Cl diffusion along the Si-terminated 3C-SiC(111)/Cu(111) coincidence interface, near-coincidence 13:9 cell, rotated through 13.9°, SiC layer under -1.4% and -1.4% in-plane strain | DFT-r2SCAN (remark: this method missed its lab check; an idealized interface) | substitutional chlorine energy relative to the most stable chlorine state there 0.00 eV | E(Cl_Cu + V_Cu pair) − E(most stable Cl state there) 0.12 eV | E(Cl interstitial or interstitialcy) − E(most stable Cl state there) 2.14 eV
Cl migration along the fcc Au Σ11 (113)[11̄0] symmetric tilt GB | RPBE (remark: the same calculation in r2SCAN missed its lab check) | substitutional chlorine energy relative to the most stable chlorine state there 0.27 eV | E(Cl_Au + V_Au pair) − E(most stable Cl state there) 0.00 eV | E(Cl interstitial or interstitialcy) − E(most stable Cl state there) 1.50 eV
Cl diffusion along the coincidence-site-lattice interface between Rh(111) and Al-terminated α-Al₂O₃(0001), near-coincidence 3:1 cell, rotated through 30°, Al₂O₃ layer under -2.2% and -2.2% in-plane strain | DFT-r2SCAN (remark: this method missed its lab check; an idealized interface; the cell's two interfaces act on each other across the thin layer) | substitutional chlorine energy relative to the most stable chlorine state there 0.80 eV | E(Cl_Rh + V_Rh pair) − E(most stable Cl state there) 0.00 eV